Computed values

When the reaction O-H* + GaCl3 → O-GaCl2* + HCl on amorphous HfO$_{2}$ with 6.7 OH/nm² (1.19 nm² cell) is calculated with ωB97M-V//r2SCAN+rVV10 (remark: r2SCAN+rVV10 missed its lab check on barriers; a lower path may exist; one patch of a glass that a learned potential made; the products lie above the transition state; the saddle covers only an earlier part of the step), the apparent activation energy relative to the separated reactants is -1.16 eV.

When HfCl4 adsorbed on a full inhibitor layer of aniline (bound by aniline → C6H6N* + ½ H2; 3.7 per nm²) on pristine Cu(110) (1.08 nm² cell) is calculated with transition-state theory on rev-vdW-DF2//r2SCAN+rVV10 (remark: not checked against measurements; with estimated vibrations), the log10 of the rate coefficient for molecular desorption in s⁻¹ at 150 °C is 12.3.

When HfCl4 adsorbed on a full inhibitor layer of bis(dimethylamino)dimethylsilane (bound by SiMe2(NMe2)2 + H* → SiC4H12N* + C2H7N; 2.0 per nm²) on native oxide of molybdenum, modeled as amorphous MoO$_{3}$ with 4.1 OH per nm² (1.46 nm² cell) is calculated with transition-state theory on rev-vdW-DF2//r2SCAN+rVV10 (remark: not checked against measurements; one patch of a glass that a learned potential made; with estimated vibrations), the Arrhenius E$_{a}$ for molecular desorption at 250 °C is 0.88 eV, the log10 of the rate coefficient for molecular desorption in s⁻¹ at 150 °C is 7.3, the log10 of the rate coefficient for molecular desorption in s⁻¹ at 250 °C is 9.3 and the log10 of the rate coefficient for molecular desorption in s⁻¹ at 350 °C is 10.7.

When the reaction O-[C8H11O2Si]* + MoCl5 → O-MoCl4* + [C8H11O2Si]Cl at a full inhibitor layer of trimethoxy(phenyl)silane (bound by SiPh(OMe)3 + H* → SiC8H11O2* + CH4O; 1.8 per nm²) on amorphous Al$_{2}$O$_{3}$ with 7.2 OH/nm² (1.11 nm² cell) is calculated with r2SCAN+rVV10 (remark: an unconfirmed saddle; one patch of a glass that a learned potential made; the slab has a lower form), the d(Si–Cl) of the reacting pair at the TS is 2.14 Å, the d(Mo–O) of the reacting pair at the TS is 1.74 Å, the d(Si–O) of the reacting pair at the TS is 2.06 Å and the d(Mo–Cl) of the reacting pair at the TS is 2.92 Å.

When MoO2Cl2 adsorbed on a full inhibitor layer of butanethiol (bound by BuSH → C4H9S* + ½ H2; 6.5 per nm²), less one molecule per cell, on pristine NiAl(110) (0.92 nm² cell) is calculated with r2SCAN+rVV10 (remark: it binds more strongly between the inhibitors; the adsorbed precursor is ionized, so this holds only at about one per cell; the reference layer relaxed to a lower form), the nearest-neighbour distance from the molecule's O to inhibitor H is 2.36 Å, the precursor Mo height above the top non-hydrogen atom of the undisturbed layer is 0.9 Å and the net Bader charge on the adsorbed molecule is -0.41 e.

We ran optB88-vdW//r2SCAN+rVV10 on MoOF4 adsorbed on a full inhibitor layer of acetic acid (bound by AcOH → C2H3O* + O* + ½ H2; 3.9 per nm²) on pristine Mo(110) (1.54 nm² cell) (remark: not checked against measurements) and found that its E$_{ads}$ of the molecule (negative = bound) is -1.63 eV.

We ran transition-state theory on rev-vdW-DF2//r2SCAN+rVV10 on H2 adsorbed on amorphous Ta$_{2}$O$_{5}$ at an OH density of 4.7 per nm² on which Ru(dmpd)2 has reacted with a surface O-H* to give O-Ru(dmpd)* and Hdmpd (1.27 nm² cell, gas at 10 Pa) (remark: not checked against measurements; one patch of a glass that a learned potential made; the precursor's own reaction is doubtful; the reference surface relaxed to a lower form; the slab has a lower form) and found that its common logarithm of the fraction of sites occupied by the intact molecule at equilibrium at 250 °C, disregarding reactions is -8.0.

We ran transition-state theory on HSE06-D3(BJ)//r2SCAN+rVV10 on the reaction O-H* + HfCl4 → O-HfCl3* + HCl on dried amorphous SiO2, with strained, exposed Si and 1.4 free OH per nm² (1.45 nm² cell, gas at 10 Pa) (remark: r2SCAN+rVV10 missed its lab check on sticking probabilities; a lower path may exist; one patch of a glass that a learned potential made; the slab has a lower form; with estimated vibrations) and found that its log₁₀ of the net reaction rate per surface site (s⁻¹) at 150 °C, side reactions ignored is 2.4, its log₁₀ of the net reaction rate per surface site (s⁻¹) at 250 °C, side reactions ignored is 3.3, its log₁₀ of the net reaction rate per surface site (s⁻¹) at 350 °C, side reactions ignored is 2.8 and its log₁₀ of the net reaction rate per surface site (s⁻¹) at 450 °C, side reactions ignored is 2.4.